First-principles data

- Al1 Cr1 Fe1 O4 (space group #91): r2SCAN meta-GGA net magnetization 0.14 μB/atom
- NaLi2Mg6Ga3Te12 (space group Pmn21): HSE06 hybrid DFT calculated bandgap 2.67 eV
- HfGeS (space group P4/nmm): revTPSS net magnetization 0.00 μB/atom
- Ge1 La1 Se3 (space group #14): r2SCAN+rVV10 rigidity modulus 30 GPa, elastic modulus 75 GPa
- ordered Hg0.75Zn0.25S (space group #121): HSE06 hybrid DFT calculated bandgap 0.97 eV
- sodium thioantimonate (space group #5), (011) slab: DFT-LDA specific surface energy 0.31 J m-2
- Hg2Ta2O7 pyrochlore, (211) slab: HSE06, as a correction to r2SCAN+rVV10 (remark: a learned potential puts a cut that couldn't be used 0.35 J/m² lower) HSE06-calculated ionization energy (IE) 7.35 eV, electron affinity χ calculated with HSE06 5.22 eV
- Al1 Ga1 Nd1 O6 Tb1 (space group #2): HSE06 hybrid DFT (remark: without LO-TO splitting) maximum zone-center phonon frequency (no LO-TO splitting) 723 cm-1
- Ge2Nb2O7 (space group P21): r2SCAN meta-GGA calculated bandgap 2.05 eV
- Ag1 Al1 Cu1 Ga1 S4 (space group #82), (110) slab: r2SCAN+rVV10 specific surface energy 0.97 J m-2
- LAMOX (space group #1), (011) slab: r2SCAN meta-GGA specific surface energy 0.59 J m-2
- CeCmO4 (space group #129): r2SCAN meta-GGA V/N 13.3 Å3/atom
- Mn2CoAs3 (space group P63/mmc), (10-13) surface: r2SCAN meta-GGA specific surface energy 1.00 J m-2
- H2 O1 Zn1 (space group #156): r2SCAN meta-GGA rigidity modulus 10 GPa, elastic modulus 28 GPa
- Hf9 Mo4 Ni1 (space group #194): r2SCAN meta-GGA density ρ 12.43 g/cm3, decomposition energy (negative if stable) -39 meV per atom, E_coh per atom 6.21 eV/atom, density of states at the Fermi level 0.86 per eV per atom
- Ba5 Bi1 Ni2 (space group #140): r2SCAN meta-GGA rigidity modulus 8 GPa, elastic modulus 21 GPa
- B16 La15 Pt44 (space group #107): r2SCAN meta-GGA V/N 16.8 Å3/atom
- Al5 Co6 Y7 (space group #26): r2SCAN meta-GGA compression modulus 72 GPa
- C2 O6 Sc7 (space group #225): r2SCAN meta-GGA rigidity modulus 130 GPa, elastic modulus 310 GPa
- Ge3 Y1 (space group #63), (041) slab: DFT-LDA work function Φ 4.45 eV
- Ba4 Mn4 Mo1 O28 P7 (space group #1): r2SCAN+U calculated band gap with SOC 0.85 eV
- KLu2Sc3Ir4Au2 (space group P4/mmm): GGA-PBEsol net magnetization 0.00 μB/atom
- Be1 O4 Zn3 (space group #121): HSE06 hybrid DFT calculated min. direct gap 3.38 eV
- Ni23 Y6 (space group #225): r2SCAN meta-GGA compression modulus 134 GPa
- In19AlSb4As16 (space group P1): HSE06 hybrid DFT calculated bandgap 0.48 eV
- CsTbBr4 (space group P-1), (010) surface, against: Si: band alignment (HSE06, as a correction to r2SCAN+rVV10) (remark: about 0.6 eV less on a face of like energy) HSE06 limiting injection barrier from Si 1.83 eV
- Ba7 Bi1 Cu4 Ir4 O24 (space group #2): r2SCAN+U largest local moment 1.11 μB, net magnetization 0.00 T, energy of the lowest non-ferromagnetic order relative to the ferromagnetic state -14 meV per magnetic atom
- FeOs (space group P4/mmm), no spin: r2SCAN meta-GGA V/N 12.1 Å3/atom
- LiInSeS (space group Pna21): r2SCAN+rVV10 formation energy from the elements -1.07 eV/atom
- AlB2-type scandium diboride (space group #191): r2SCAN meta-GGA net magnetization 0.00 μB/atom
- TlAlAs2S5 (space group P1): r2SCAN meta-GGA V/N 25.5 Å3/atom
- Al1 Be2 Cu1 O4 (space group #164): TASK calculated direct–fundamental bandgap difference (TASK) 0.02 eV